First-principles data

Q: What does r2SCAN+U give for Fe<sub>11</sub>O<sub>30</sub>V<sub>8</sub> [P-1]?
A: The elastic shear modulus is 81 GPa and the modulus of elasticity is 210 GPa.